Ga$_{3}$CuY$_{4}$ (P4/mmm) by r²SCAN → reflectance at 450 nm 54 %, reflectance at 550 nm 55 %, reflectance at 633 nm 58 %, reflectance at 650 nm 58 %